K2TiWN4 (space group I-4) was studied in PBEsol+DMFT, where its maximum long-time d-shell magnetic moment in the paramagnetic phase equals 0.018 μ_B and its highest instantaneous on-site magnetic moment of the d electrons equals 1.354 μ_B. cubic FrKLaAgCl6 (space group F-43m, cubic) was studied in SCAN, where its V/N equals 32.4 Å3/atom. Within HSE03, tetragonal Ti8Ru3Pd (space group P4/mmm, tetragonal) is found to have a theoretical band gap of 0.00 eV. Within BEEF-vdW, cubic FeIr3 (space group Pm-3m, cubic) is found to have a DOS within ~0.4 eV of EF of 1.116 states/eV per atom and a maximum spin magnetic moment on a single atom of 2.706 μ_B. Mo (space group P6/mmm) was studied in PBEsol (remark: doubtful: the cell is unstable against strain in DFT), where its stiffness matrix element C11 equals 324.9 GPa, its stiffness matrix element C12 equals 252.9 GPa, its stiffness matrix element C13 equals 142.2 GPa, its stiffness matrix element C33 equals 561.0 GPa and its stiffness matrix element C44 equals -49.43 GPa. NaGeBiTe3 (space group P3m1) (+2% uniaxial strain along [0001], other dimensions held) was studied in rMGGAC, where its harmonic mean of the directional hole effective masses equals 0.581 m_0. Within r2SCAN, monoclinic Fe5Ga (space group C2/m, monoclinic) (magnetic ordering: ferromagnetic) is found to have a DOS within ~0.2 eV of EF of 0.482 states/eV per atom, a DOS spin polarization near EF of -23.64 % and a maximum spin magnetic moment on a single atom of 2.734 μ_B. tetragonal VCu (space group P4/mmm, tetragonal) (in the VRh lattice) was studied in HSE06, where its DOS within ~0.2 eV of EF equals 0.698 states/eV per atom and its average vF equals 5.308 10⁵ m/s. AgHg5Cu (space group I4mm) was studied in PBEsol, where its mass density equals 14.21 g/cm^3, its ⟨dNN⟩ equals 2.893 angstrom, its length of lattice vector a equals 3.021 angstrom, its c lattice constant equals 30.07 angstrom and its ⟨d⟩ from the Hg site to its 12 NNs equals 3.075 angstrom. Ca2AgSbS4 (space group Imma) (Imma order with 46% unlike pairs) was studied in r2SCAN, where its E_form equals -1.25 eV per atom. Within PET-OMat-S (machine-learned potential), orthorhombic Sc4CoGa3 (space group Pmm2, orthorhombic) (remark: without LO-TO splitting) is found to have a highest Γ-point phonon frequency of 266 cm^-1. tetragonal PbZn4Te5 (space group I4/mmm, tetragonal) was studied in r2SCAN, where its DOS within ~0.2 eV of EF equals 0.340 states/eV per atom. Within LDA, orthorhombic C5H3I2N (space group Fmm2, orthorhombic) (under an applied pressure of 2 GPa) is found to have a harmonic mean of the directional hole effective masses of 0.732 m_0. Ti6AlPb (space group P-6m2) was studied in PET-OMAD-S (machine-learned potential) (remark: without LO-TO splitting), where its highest Γ-point phonon frequency equals 289 cm^-1. PbSnZnTe3 (space group I4mm) was studied in LDA, where its DOS within ~0.2 eV of EF equals 0.201 states/eV per atom. tetragonal Ag5CuO2Te (space group P4/mmm, tetragonal) (in the Na5CuO2Te lattice) was studied in PBEsol, where its ⟨dNN⟩ equals 2.263 angstrom and its ⟨d⟩ from the Ag site to its 2 NNs equals 2.401 angstrom.